Compound & Symmetry & Case & Functional & Remark & Result \\
\hline
bare CoSi2(111), ending in a Si-Co-Si trilayer & - & surface Co atom (bonded to 7 Si, and to Cl of the adsorbate; 0.4 Å below the adsorbate-free surface's top heavy atom) beside intact adsorbed MoOCl4, coverage 0.91 per nm² & r2SCAN ΔSCF on r2SCAN+rVV10 geometries & its lab check passed, but had no case like this; partly dissociated, with a bond stretched by over 18%; at best metastable, as a reacted form is lower & core-level Co 2p3/2 binding-energy shift (relative to the substrate's own line) -0.27 eV; initial-state part of the Co 2p3/2 shift (relative to the substrate's own line) -0.08 eV; final-state (screening) part of the Co 2p3/2 shift (relative to the substrate's own line) -0.19 eV \\
gaseous Co(SiCl3)(CO) & - & name: carbonyl(trichlorosilyl)cobalt & binary-encounter-Bethe (BEB) theory on G0W0 levels//ωB97X-D3(BJ) & not checked against measurements & peak total electron-impact ionization cross section 20.3 Å²; electron energy at the peak of the ionization cross section 74 eV \\
Si(CH3)F2–OSiH3 + HF (aqueous Si–O cleavage, low-k organosilicate cluster model) & - & 3 additional explicit water molecules, 1 M etchant, associative mechanism & LC-ωPBE-D3(BJ)/SMD//B3LYP-D4 & this method missed its lab check & Gibbs energy of the product complex relative to the separated reactants (25 °C) 37.9 kJ/mol \\
amorphous In-Zn-O with In:Zn = 1:1 & - & O atom (bonded to 2 In and 2 Zn at 1.95 to 2.34 Å), no defects, quench #5 & HSE06 on r2SCAN geometries & such values missed their lab check; a learned potential made the glass & quadrupole coupling C_Q of ¹⁷O -3.76 MHz \\
wurtzite aluminum nitride & P6_3mc & point defect C_N, net charge +5, off-centre C in the optimised geometry, akin to an interstitial with an adjacent vacancy & r2SCAN & - & distance from C to N (the nearest N among the neighbors of C and of its starting site) 1.20 Å; stretching force constant between C and N (the nearest N among the neighbors of C and of its starting site) 84.4 eV/Å²; distance from C to Al (the nearest Al among the neighbors of C and of its starting site) 2.00 Å; stretching force constant between C and Al (the nearest Al among the neighbors of C and of its starting site) 8.3 eV/Å²; distance from C to Al (the 2nd nearest Al among the neighbors of C and of its starting site) 2.38 Å; stretching force constant between C and Al (the 2nd nearest Al among the neighbors of C and of its starting site) 3.4 eV/Å² \\
alpha-quartz silicon dioxide & - & F_O-Zr_Si complex, charge 0, spin 1/2, about C1 symmetry, nucleus: O with 2 Si at 1.61 to 1.62 Å, 3.68 Å from the atom with the most spin & HSE06 & this charge is never the stable one & principal ¹⁷O hyperfine value (smallest in size) -28.4 MHz; principal ¹⁷O hyperfine value (middle in size) -28.7 MHz; principal ¹⁷O hyperfine value (largest in size) -47.0 MHz; core-polarization part of the isotropic ¹⁷O hyperfine coupling 4.29 MHz \\
a single W adatom on Rh(111) with a quarter monolayer of N & - & - & RPBE & the same calculation in r2SCAN+rVV10 missed its lab check on metal adatoms; the added element's arrangement is assumed & adsorption energy from the free atom (negative if bound) -7.236 eV \\
amorphous indium gallium zinc oxide with an atomic ratio of In:Ga:Zn = 4:1:1 & - & In atom (bonded to 6 O at 2.11 to 2.32 Å), no defects, quench #7 & HSE06 on r2SCAN geometries & such values missed their lab check, which had only other elements; a learned potential made the glass & quadrupole coupling C_Q of ¹¹⁵In 147 MHz \\